At the SevenNet-0 (machine-learned potential) level, the (010) orthorhombic chromium arsenide surface (film 5.4 angstroms in thickness) shows a surface energy per unit area of 1.19 J m-2. According to DFT (LDA), Cu on the Ag site in AgAl$_6$ in C2/m (substituted fraction x = 1/4) (remark: doubtful) has a near-Fermi-level density of states (DOS, window half-width ≈ 0.4 eV) of 0.371 states/eV per atom. At the HSE06@PBE level, the (010) surface of ZrGeO4 in Cmmm (13.5 Å film) shows a valence band maximum below the vacuum level of 8.71 eV. According to PET-OMAD-S (machine-learned potential), a neutral vacancy on the Ge sublattice in GeSi$_7$ in I$\bar{4}$2m (32-atom supercell, Ge-rich conditions) has a defect formation energy of 3.36 eV. At the DFT (LDA) level, the (11-20) surface of ZrTiN2 in P-6m2 (4.6 Å film) shows a computed band-gap energy of 0.00 eV. At the DFT-PBE level, a neutral vacancy on the Al sublattice (site 2 of 4) in TiTaAl$_4$ in Amm2 (36-atom supercell, referenced to the pure elements) shows a defect formation energy of 1.59 eV. At the HSEsol level, I substituting for Te (site 2 of 3) in VMoSTe3 in P3m1 (1 in 12) shows a cell spin magnetic moment of 5.403 Bohr magnetons and a maximum spin magnetic moment on a single atom of 1.785 Bohr magnetons. At the DFT-PBEsol level, TiNbCN in C2/m shows a formation enthalpy of -1.21 eV atom⁻¹.